Computed values

| compound | symmetry | case | method | ΔE_f [eV/atom] | measured |
|---|---|---|---|---|---|
| tetragonal Ba2Ta2O7 | No. 139 | - | r2SCAN+rVV10 | -3.22 | - |
| cubic Ta4Ni25 | No. 217 | - | r²SCAN | -0.12 | - |
| monoclinic CuAl5Te8 | No. 5 | - | r2SCAN+rVV10 | -0.49 | - |
| orthorhombic Ag2CdGeS4 | No. 33 | - | HSE | -0.46 | - |
| tetragonal Co3Rh4Ge | No. 139 | no spin | r²SCAN | 0.10 | - |
| rhombohedral AgCd26Se26At | No. 160 | - | HSEsol | -0.70 | - |
| ScCoGe | P-62m | - | r²SCAN | -0.67 | - |
| Ti4GeC3 | R-3m | - | r²SCAN | -0.93 | - |
| hexagonal Y3CuSiSe7 | No. 173 | - | r²SCAN | -1.53 | - |
| CaF2 | Fm-3m | - | r²SCAN | -4.25 | formation enthalpy -1215 kJ/mol (fluorite, 298 K) |
| rhombohedral Eu4ZrN4 | No. 166 | - | r²SCAN | -1.33 | - |
| monoclinic RbH2S3 | No. 5 | - | r2SCAN+rVV10 | -0.43 | - |